Task: estimate the DFT (LDA) result for tetragonal NbRuCoAl in P4mm (-0.8% (001) biaxial strain).
Answer: density of states within about 0.2 eV of the Fermi energy 0.752 states/eV per atom and average Fermi velocity 2.856 10⁵ m/s

Q: What does DFT-PBEsol give for tetragonal PtCu in P4/mmm (pressure: 3 GPa)?
A: The density of states within about 0.2 eV of the Fermi energy is 0.890 states/eV per atom and the average Fermi velocity is 4.015 10⁵ m/s.

Task: estimate the DFT (LDA) result for trigonal SnWSeTe3 in P3m1 (pressure: 1 GPa).
Answer: density of states within about 0.2 eV of the Fermi energy 0.383 states/eV per atom

Q: What does LAK give for WMoN2 in P-3m1?
A: The density of states within about 0.2 eV of the Fermi energy is 0.429 states/eV per atom and the average Fermi velocity is 7.503 10⁵ m/s.